Simulation summary

| compound | symmetry | case | method | density of states within about 0.4 eV of the Fermi energy [states/eV per atom] |
|---|---|---|---|---|
| La4SnSbSe2 | P2/m | neutral Sb vacancy, 32-atom cell | MS1 | 0.433 |